DFT results

formula, space group, case, functional, result, experimental value
Li3BiO4, No. 217, on the lattice of Li3NbO4, HSE06, Poisson's ratio (Voigt–Reuss–Hill average) 0.300; polycrystalline longitudinal elastic wave velocity vl 5.745 km s⁻¹; isotropic aggregate VS 3.070 km s⁻¹; Debye temperature (elastic) 486.8 K, -
c-trizirconium tetranitride, No. 220, -, LDA, calculated direct band gap 0.559 eV, "band gap = 1.6 eV (cubic Th3P4 type, direct; spectroscopy combined with theory, soft X-ray spectroscopy)"